{"formula": "reaction Ru(cymene)(tmm)* → Ru(cyclo[C(C(CH3)2)CHCHC(CH3)CHCH])(tmm)* + H* on Ru(0001) precovered with 5.0 H per nm²", "case": "1.59 nm² cell, cymene: p-cymene, tmm: trimethylenemethane", "xc": "optB88-vdW//rev-vdW-DF2", "remark": "the same calculation in rev-vdW-DF2 missed its lab check on clean surfaces' barriers; the search may have missed a lower arrangement of the layer", "transition-state energy relative to the adsorbed reactant [eV]": 0.28, "ΔE_TS relative to the clean surface (gas-phase reference for both) [eV]": 0.13}
{"formula": "the reaction Pt(CH3)3* → Pt(CH3)2* + CH3* on Pt(111)", "xc": "rev-vdW-DF2", "remark": "this method missed its lab check", "transition-state energy relative to the adsorbed reactant [eV]": 0.66}
{"formula": "SiCl2F_ads → SiClF_ads + Cl_ads step on the Ru/Si-terminated surface of CsCl-type RuSi(110)", "xc": "RPBE//rev-vdW-DF2", "remark": "the saddle is mainly another motion than the bond's breaking", "transition-state energy relative to the adsorbed reactant [eV]": 0.91}
{"formula": "reaction step Ta(NH2)Br2(ad) → Ta(HBr)(NH)Br(ad) over ε-TaN(10-11) with nitrogen termination", "xc": "optB88-vdW//rev-vdW-DF2", "remark": "the same calculation in rev-vdW-DF2 missed its lab check; only an estimate, as no saddle converged; the top lies below the separated reactants or products", "transition-state energy relative to the adsorbed reactant [eV]": 1.54}
{"formula": "the reaction Al(C2H5)3* → Al(C2H5)2* + C2H5* on Al-terminated θ-CuAl2(001)", "xc": "r²SCAN+rVV10//rev-vdW-DF2", "remark": "the same calculation in rev-vdW-DF2 missed its lab check; the saddle has no imaginary mode on a rigid slab", "transition-state energy relative to the adsorbed reactant [eV]": 0.05, "apparent activation barrier, referenced to the gas-phase reactant [eV]": -1.29}
{"formula": "the reaction BCl* → B* + Cl* on Ni(111)", "xc": "r²SCAN+rVV10//rev-vdW-DF2", "remark": "the same calculation in rev-vdW-DF2 missed its lab check", "transition-state energy relative to the adsorbed reactant [eV]": 1.08}
{"formula": "the reaction SiF3N(CH3)2* → N(CH3)2* + SiF3* on Si-terminated NiSi2(111)", "xc": "r²SCAN+rVV10//rev-vdW-DF2", "remark": "the same calculation in rev-vdW-DF2 missed its lab check", "transition-state energy relative to the adsorbed reactant [eV]": 0.63, "apparent activation barrier, referenced to the gas-phase reactant [eV]": 0.09}
{"formula": "I atom transfer from adsorbed SiH3I to the Si-terminated NbSi2(10-12) surface, leaving SiH3*", "xc": "r²SCAN+rVV10//rev-vdW-DF2", "remark": "the same calculation in rev-vdW-DF2 missed its lab check; it probably has a faster way to split", "transition-state energy relative to the adsorbed reactant [eV]": 0.25, "apparent activation barrier, referenced to the gas-phase reactant [eV]": -0.28}
{"formula": "HCO* → CO* + H* on the Si-terminated tetragonal WSi2(112) surface", "xc": "optB88-vdW//rev-vdW-DF2", "remark": "the same calculation in rev-vdW-DF2 missed its lab check", "transition-state energy relative to the adsorbed reactant [eV]": 1.22}
{"formula": "the reaction SiBrCl* → SiBr* + Cl* on Si-terminated Mo3Si(110)", "xc": "RPBE//rev-vdW-DF2", "transition-state energy relative to the adsorbed reactant [eV]": 0.48}
{"formula": "scission of PH2* into PH* and H* on the (011) face of IrSi terminated by Si (axes b < a < c)", "xc": "r²SCAN+rVV10//rev-vdW-DF2", "remark": "the same calculation in rev-vdW-DF2 missed its lab check", "transition-state energy relative to the adsorbed reactant [eV]": 0.65}
{"formula": "Br atom transfer from adsorbed SiBr2Cl2 to the Si-terminated TaSi2(10-12) surface, leaving SiBrCl2*", "xc": "RPBE//rev-vdW-DF2", "remark": "the reactant is unbound in this method, so this means little", "transition-state energy relative to the adsorbed reactant [eV]": 0.61}
{"formula": "CHOH* → CH* + OH* on Ir(111)", "xc": "optB88-vdW//rev-vdW-DF2", "remark": "the same calculation in rev-vdW-DF2 missed its lab check", "transition-state energy relative to the adsorbed reactant [eV]": 0.62}
{"formula": "surface reaction AlI2_ads → AlI_ads + I_ads on IrAl(110), Al/Ir termination", "xc": "RPBE//rev-vdW-DF2", "remark": "DFT didn't follow the whole path", "transition-state energy relative to the adsorbed reactant [eV]": 0.18}
{"formula": "reaction Mo(CH3C(CH2)(CH3)N)((CH3)3CN)(N(CH3)2)2* → Mo((CH3)3CN)(N(CH3)2)2* + CH3C(CH2)(CH3)N* on Mo(321)", "xc": "rev-vdW-DF2", "remark": "this method missed its lab check", "transition-state energy relative to the adsorbed reactant [eV]": 0.88}
{"formula": "reaction Mo(N(CH3)2)2(NH3)* → Mo(N(CH3)2)(NH3)* + N(CH3)2* on Mo/N-terminated β-Mo2N(001)", "xc": "r²SCAN+rVV10//rev-vdW-DF2", "remark": "the same calculation in rev-vdW-DF2 missed its lab check", "transition-state energy relative to the adsorbed reactant [eV]": 1.11}